Q: What does r²SCAN+rVV10 give for LiSnBr3 [R-3c]?
A: The D$_{calc}$ is 3.88 g/cc and the atomisation energy per atom is 3.03 eV/atom.

Q: What does r²SCAN give for KLaOsO6 [P312]?
A: The ΔE$_{f}$ is -1.90 eV/atom.

Q: What does r²SCAN give for CoBe$_{4}$Ga [F$\bar{4}$3m]?
A: The bulk elastic modulus is 161 GPa.

Task: estimate the r²SCAN result for Ag$_{6}$HgO$_{8}$ [Fm$\bar{3}$m].
Answer: theoretical band gap 0.00 eV

Task: estimate the r²SCAN+U result for VO [Cm].
Answer: net spin moment 0.00 μB/atom

Task: estimate the PBEsol+DMFT at 600 K result for Sr$_{2}$RuO$_{3}$Cl [P4/nmm] (double counting: following, kelvin: 600).
Answer: relative spectral weight of the magnetic ions at the poorer edge of that gap 0.0 %

Q: What does r²SCAN+rVV10 give for Cs$_{2}$ZnSi$_{2}$As$_{4}$ [P4$_{2}$/mcm]?
A: The D$_{calc}$ is 4.81 g/cc, the formation energy with respect to competing phases is 133 meV/atom, the atomisation energy per atom is 3.12 eV/atom and the DOS(E$_{F}$) is 0.02 per eV per atom.

Task: estimate the r²SCAN+U result for V$_{2}$F$_{9}$ [P1].
Answer: maximum local magnetic moment 0.43 μB, saturation magnetisation μ_0M_s 0.08 T and E(lowest non-FM order) − E(FM) 1 meV per magnetic atom